Compound  Case  Method  Remark  E_B(Mo 3d5/2) (E_F = 0, calibrated to one experimental line) [eV]  XPS chemical shift of Mo 3d5/2 from the substrate component [eV]  Mo 3d5/2 BE shift from the substrate line (initial-state part only) [eV]  Mo 3d5/2 XPS shift due to final-state effects, measured from the substrate's own peak [eV]
Mo(110)-(2×1) with 0.5 ML of O in threefold hollow sites  surface Mo atom (bonded to O and 10 Mo, and to Cl of the adsorbate; 1.1 Å below the adsorbate-free surface's top heavy atom; one of 2 alike) beside intact adsorbed HfCl4, surface concentration Γ = 0.89 nm⁻²  r²SCAN ΔSCF on r²SCAN+rVV10 geometries  its lab check passed, but had no case like this; at best metastable, as a reacted form is lower  228.00  0.10  0.27  -0.17